[rev-vdW-DF2] Ru(acac)2 adsorbed on Ru(10-15), acac: acetylacetonate: shortest bond from adsorbate Ru to surface Ru = 2.52 angstrom, nearest-neighbour C_ads–Ru_surf distance = 2.22 angstrom, nearest-neighbour O_ads–Ru_surf distance = 1.96 angstrom, longest intra-adsorbate C-C bond length = 1.51 angstrom, longest Ru-O bond length in the adsorbate = 2.18 angstrom, longest C-O bond length in the adsorbate = 1.37 angstrom
[PBE0-D3(BJ)] gas-phase reaction WBr → W + Br: interatomic distance from tungsten to the bromine atom of the leaving ligand in the reactant = 2.409 angstrom, total Wiberg-Mayer bond order to the leaving ligand = 1.02, relaxed force constant of the breaking bond = 219 N/m, Bader fragment charge of the leaving ligand before dissociation = -0.54 e, D_e to unrelaxed fragments = 352 kJ mol⁻¹
[transition-state theory on rev-vdW-DF2//r2SCAN+rVV10] W(110) (clean surface), reaction [C5H4N]* + HfI4 → I* + [C5H4N]HfI3* at a full inhibitor layer of pyridine (bound by pyridine → C5H4N* + ½ H2; 4.7 per nm²), less one molecule per cell,, 1.48 nm² surface unit cell, gas-phase pressure of 10 Pa (remark: not checked against measurements; from a constrained structure, not a true saddle; the top may be a constrained point on the way into the layer; with estimated vibrations): decadic logarithm of the rate coefficient in s⁻¹ for reaction out of the adsorbed state at 250 °C = 3.6
[ωB97M-V//ωB97X-D3(BJ)] gaseous MoCl4(NCMe)⁺, cation of: (acetonitrile)tetrachloromolybdenum: multiplicity of the electronic ground state = 2
[r2SCAN+rVV10 on rescaled rev-vdW-DF2 geometries] one nitrogen atom incorporated on the aluminum sublattice in the outermost plane of the aluminum-terminated (110) face of Al3Ti, nitrogen relaxes away from the ideal site (remark: the same calculation in rev-vdW-DF2 missed its lab check on pure metals): substitutional incorporation energy (N source: gaseous NH3 minus 3/2 H2, Al sink: crystalline Al) = 1.36 eV, seg. energy (ref. like site at depth 5.4 Å, negative favors this site) = -0.23 eV
[r2SCAN molecular dynamics] fluorine-terminated silicon (100) in the 2×1 reconstruction (one F at each end of every dimer), one impact of a neutral 5 eV H atom, incident along the normal, on a line that passes 1.31 Å from Si 2.5 Å below the top and 0.63 Å from Si 3.9 Å below the top, slab at 0 K, depths below the host's highest atom, negative above it (remark: one trajectory, not a mean): instantaneous penetration depth of the projectile at 12.5 fs = 0.30 angstrom, instantaneous penetration depth of the projectile at 14.4 fs = 0.93 angstrom, instantaneous penetration depth of the projectile at 21.9 fs = 2.87 angstrom, instantaneous penetration depth of the projectile at 30.6 fs = 0.56 angstrom, instantaneous penetration depth of the projectile at 37.3 fs = -1.31 angstrom, instantaneous penetration depth of the projectile at 46.4 fs = -3.82 angstrom
[LAK] tetragonal CaPt2Ge2 (P4/nmm), r2SCAN-relaxed structure: resistivity–mean free path product for transport along a, constant-λ approximation = 9.81 ×10⁻¹⁶ Ω m², resistivity–mean free path product for transport along c, constant-λ approximation = 93.5 ×10⁻¹⁶ Ω m², ρλ (constant λ, from direction-averaged σ) = 14.0 ×10⁻¹⁶ Ω m²
[r2SCAN+rVV10] bare amorphous InGaZnO4 substrate, surface Ga atom (bonded to 4 O, and to F of the adsorbate; 1.9 Å below the adsorbate-free surface's top heavy atom) beside reacted CF2 (split into CF (on Ga and O) and F (on Ga and Zn)), adsorbate coverage of 0.86 per nm² (remark: one small patch, and a learned potential made the glass; other products may be lower): shortest Ga–O bond length = 1.79 angstrom, maximum bond distance r_max(Ga–O) = 2.03 angstrom, Ga–F(ads) bond length = 2.07 angstrom
[transition-state theory on rev-vdW-DF2//r2SCAN+rVV10] clean Si(001)-(2×1) with a subsurface Ge atom under the reaction site, reaction SiH2Cl2(g) → SiHCl2* + H* (dissociative adsorption) at the two atoms of one dimer (bare Si and bare Si), slab model with a 2.36 nm² lateral cell (remark: r2SCAN+rVV10 missed its lab check on barriers): log10 of the rate in s⁻¹ per unoccupied site for gas-phase reactant at 1 Torr crossing the barrier at 400 °C = 2.0, log10 of the rate in s⁻¹ per unoccupied site for gas-phase reactant at 1 Torr crossing the barrier at 600 °C = 1.9, log10 of the rate in s⁻¹ per unoccupied site for gas-phase reactant at 1 Torr crossing the barrier at 800 °C = 1.8, log10 of the rate in s⁻¹ per unoccupied site for gas-phase reactant at 1 Torr crossing the barrier at 1000 °C = 1.9, log10 of the rate constant in s⁻¹ from the adsorbed state at 400 °C = 9.7, log10 of the rate constant in s⁻¹ from the adsorbed state at 600 °C = 10.2
[detailed balance with unit sticking on r2SCAN+rVV10//rev-vdW-DF2] adsorbed SiF4 on the Si-terminated (011) surface of MnP-type RhSi (axis convention b < a < c) (remark: the same calculation in rev-vdW-DF2 missed its lab check on binding energies): log10 of the desorption rate constant in s⁻¹ at 200 °C = 12.1, log10 of the desorption rate constant in s⁻¹ at 300 °C = 12.4, log10 of the desorption rate constant in s⁻¹ at 400 °C = 12.7
[ωB97M-V//r2SCAN+rVV10] a-Si3N4 with 4.3 NH2/nm² and 4.3 NH/nm², reaction [C5H7O2]* + HfCp2Cl2 → Cl* + [C5H7O2]Hf(C5H5)2Cl (HfCp2Cl2 = dichlorobis(cyclopentadienyl)hafnium) at a full inhibitor layer of acetylacetone (enol) (bound by Hacac + NH2* → C5H7O2* + NH3; 3.4 per nm²), less one molecule per cell,, 1.16 nm² of surface per supercell (remark: not checked against measurements; a spectator ligand has slipped on or left its metal; its edge-sharing tetrahedra may be unusually reactive; one patch of a glass that a learned potential made; the slab has a lower form): reaction energy with the products still adsorbed, referenced to the separated reactants = -0.29 eV
[PBEsol on r2SCAN geometries] Li interstitial in a-Y2Si2O7, +1 charge state, average over supercells (remark: not checked against measurements; a learned potential made the glass): ΔE‡ for 10 Å migration from the lowest-energy site = 1.42 eV